When YAP (yttrium monoaluminate) (uniaxial [100] strain of +2.4%, laterally clamped) is calculated with r2SCAN+D3(BJ) (remark: without LO-TO splitting), the highest zone-center phonon frequency is 720 cm⁻¹.

We ran PBEsol on hexagonal SnNi3 (under biaxial strain of +1.6% in the (0001) plane) (remark: without LO-TO splitting) and found that its highest zone-center phonon frequency is 276 cm⁻¹.

When GaZn3Ti2 (Pmm2) is calculated with MACE-MPA-0 (machine-learned potential) (remark: without LO-TO splitting), the highest zone-center phonon frequency is 262 cm⁻¹.

We ran r2SCAN+D3(BJ) on HSbS2 (C2/m) (+2.4% biaxial strain in the (010) plane) (remark: without LO-TO splitting) and found that its highest zone-center phonon frequency is 2609 cm⁻¹.

When full-Heusler AlFeCo2 (-2.4% uniaxial strain parallel to [001]) is calculated with r²SCAN (remark: without LO-TO splitting), the highest zone-center phonon frequency is 373 cm⁻¹.

We ran PBEsol on Cd2Mg2SSe3 (P3m1) (remark: without LO-TO splitting) and found that its highest zone-center phonon frequency is 351 cm⁻¹.

We ran rVV10 on CdI2-type stannic selenide (+1.5% uniaxial strain parallel to [1-100]) (remark: without LO-TO splitting) and found that its highest zone-center phonon frequency is 217 cm⁻¹.

We ran PBEsol on hafnium lead carbide MAX phase (remark: without LO-TO splitting) and found that its highest zone-center phonon frequency is 601 cm⁻¹.

When ReBa2H7 (Cm) (under biaxial strain of -0.8% in the (001) plane) is calculated with r²SCAN (remark: without LO-TO splitting), the highest zone-center phonon frequency is 2023 cm⁻¹.

When MgZnCdSe3 (P1) is calculated with r²SCAN (remark: without LO-TO splitting), the highest zone-center phonon frequency is 292 cm⁻¹.

We ran PET-OMAD-S (machine-learned potential) on TiTa2Si2C5 (P3m1) (remark: without LO-TO splitting) and found that its highest zone-center phonon frequency is 779 cm⁻¹.

When MgCsH2F (P4/mmm) is calculated with SOGGA (remark: without LO-TO splitting), the highest zone-center phonon frequency is 905 cm⁻¹.